We ran r2SCAN on HSE06 geometries on Mg on Hf's site next to N on O's site in monoclinic HfO2 (P21/c) (charge 0, spin 1/2, on the O site with 3 Hf at a mean 2.08 Å, about C1 symmetry, nucleus: Hf with 6 O at 2.09 to 2.19 Å and 1 N at 2.21 Å, 2.21 Å from the atom with the most spin) (remark: the isotropic part lacks core polarization) and found that its Hf-177 isotropic HFCC is -26.6 MHz and its ¹⁷⁷Hf dipolar HFC A_dip (A∥ = A_iso + 2A_dip) is -0.91 MHz.
We ran r2SCAN on HSE06 geometries on a La–H defect pair (La_Zr–H_i) in HfZrO4 (hafnium zirconate) (Pc, no. 7) (polar orthorhombic phase, Hf and Zr in alternate (001) planes, charge -1, spin 1/2, about C1 symmetry, nucleus: Hf with 7 O at 2.04 to 2.25 Å, 3.46 Å from the atom with the most spin) (remark: hardly checked against measurements for such a metal; this charge is never the stable one; the isotropic part lacks core polarization) and found that its Hf-177 isotropic HFCC is 9.27 MHz and its ¹⁷⁷Hf dipolar HFC A_dip (A∥ = A_iso + 2A_dip) is -0.40 MHz.
When a Hf–La defect pair (HfZr–LaZr) in monoclinic zirconium(IV) oxide (charge 0, spin 1/2, about C1 symmetry, nucleus: Hf with 7 O at 2.02 to 2.50 Å, part of the defect, 2.04 Å from the atom with the most spin) is calculated with r2SCAN on HSE06 geometries (remark: a lower, rearranged state exists; the isotropic part lacks core polarization), the Hf-177 isotropic HFCC is -18.4 MHz and the ¹⁷⁷Hf dipolar HFC A_dip (A∥ = A_iso + 2A_dip) is -0.75 MHz.
We ran HSE06 on Hf on Al's site next to a vacancy of Al in theta-Al2O3 (C2/m) (charge -1, spin 1/2, on the Al site with 4 O at a mean 1.77 Å and the Al site with 6 O at a mean 1.93 Å, about Cs symmetry, nucleus: Hf with 6 O at 1.98 to 2.17 Å, part of the defect, 6.58 Å from the atom with the most spin) (remark: the isotropic part lacks core polarization) and found that its Hf-177 isotropic HFCC is -0.02 MHz and its ¹⁷⁷Hf dipolar HFC A_dip (A∥ = A_iso + 2A_dip) is 0.01 MHz.
We ran DD-PBE0 on HSE06 geometries on an Al–F defect pair (AlSi–FO) in HfSiO4 (hafnium(IV) silicate) (I4_1/amd, no. 141) (charge +1, spin 1/2, about C1 symmetry, nucleus: Hf with 8 O at 2.05 to 2.29 Å, 2.2 Å from the atom with the most spin) (remark: the isotropic part lacks core polarization) and found that its Hf-177 isotropic HFCC is -14.1 MHz and its ¹⁷⁷Hf dipolar HFC A_dip (A∥ = A_iso + 2A_dip) is -0.80 MHz.
We ran HSE06 on Hf on Al's site next to Sc on Al's site in wurtzite AlN (P63mc) (charge 0, spin 1/2, about C1 symmetry, nucleus: Hf with 4 N at 2.02 to 2.09 Å, part of the defect, 3.02 Å from the atom with the most spin) (remark: hardly checked against measurements for such a metal; the isotropic part lacks core polarization) and found that its Hf-177 isotropic HFCC is 74.0 MHz and its ¹⁷⁷Hf dipolar HFC A_dip (A∥ = A_iso + 2A_dip) is 24.5 MHz.